With r²SCAN, we obtain for Ag5 Al1 Au2 (#55) an ε″ (interband, 3 eV) of 2.9 and an ε″ (interband, 5 eV) of 4.2.

Calculations on Ge1 Hf1 (#62) with r²SCAN yield a stiffness coefficient c<sub>11</sub> of 218 GPa, a stiffness coefficient c<sub>12</sub> of 114 GPa, a stiffness coefficient c<sub>13</sub> of 75.6 GPa, a stiffness coefficient c<sub>22</sub> of 202 GPa, a stiffness coefficient c<sub>23</sub> of 80.1 GPa and a stiffness coefficient c<sub>33</sub> of 278 GPa.

Calculations on Al1 Mn3 (#225) with r²SCAN yield a Mn 3d orbital occupancy per atom of 5.6, an occupied Mn 3d band centre relative to E<sub>F</sub> of -3.43 eV, an Al 3p orbital occupancy per atom of 3.1 and an occupied Al 3p band centre relative to E<sub>F</sub> of -3.27 eV.

Calculations on SrYPd4 (F-43m) with r²SCAN yield an optical absorption per unit volume of a small spherical particle in water between 400 and 700 nm of 17 μm²/μm³ and an optical absorption per unit volume of a small spherical particle in water between 700 and 1350 nm of 4.8 μm²/μm³.